Simulation summary

Within TASK, monoclinic technetium palladium oxide TcPdO4 (P21/c) (+3% biaxial (001) strain at constant perpendicular cell length) is found to have a N(E) within ~0.4 eV of EF of 0.528 states/eV per atom.
Within HSE06, Ga2Al4P3Sb3 (P-4m2) is found to have a computed direct band gap of 1.127 eV.